First-principles data

amorphous Ga2O3, Ga atom (bonded to 4 O and 1 H; to 5 O without the defect; 2.17 Å from the defect) at interstitial H (charge -1; as H on metal; nearest metals Ga at 1.6 Å, Ga at 2.2 Å, Ga at 2.5 Å, Ga at 2.6 Å and Ga at 3.2 Å) by HSE06 on r2SCAN geometries (remark: such values missed their lab check; a learned potential made the glass; usually not the lowest form at this charge; includes a lasting rearrangement of the glass) -> ⁷¹Ga quadrupole coupling C_Q (eQV_zz/h) 20.1 MHz
low-density a-InGaZnO4 (ρ = 5.53 g/cm³), Ga atom (bonded to 4 O at 1.79 to 1.86 Å), defect-free, melt-quenched sample 7 by r2SCAN (remark: such values missed their lab check; a learned potential made the glass; the sign means little, as η is near 1) -> ⁷¹Ga quadrupole coupling C_Q (eQV_zz/h) 18.5 MHz, quadrupolar asymmetry parameter ηQ 0.93
a-GaZnO (Ga:Zn = 2:1), Ga atom (bonded to 4 O at 1.79 to 1.91 Å), defect-free, melt-quenched sample 1 by HSE06 on r2SCAN geometries (remark: such values missed their lab check; a learned potential made the glass) -> ⁷¹Ga quadrupole coupling C_Q (eQV_zz/h) 24.2 MHz
amorphous In-Ga-Zn-O (In:Ga:Zn = 1:3:2), Ga atom (bonded to 4 O at 1.83 to 1.86 Å) (the lower in coupling of 2 such), defect-free, melt-quenched sample 2 by r2SCAN with semicore states (remark: such values missed their lab check; a learned potential made the glass) -> ⁷¹Ga quadrupole coupling C_Q (eQV_zz/h) -7.1 MHz